Formula & Space group & Case & Functional & N(E) within ~0.4 eV of E$_{F}$ [states/eV per atom] & Spin polarization P close to the Fermi level [%] & M$_{tot}$ per cell [μ_B] & Largest local magnetic moment (spin contribution) [μ_B] \\
\hline
Co$_{6}$AgCu & C2/m & Fe replacing Co (next to 2 Ag, 8 Co and 2 Cu), 1 in 24 & PBEsol & 1.156 & -71.50 & 40.9 & 2.594 \\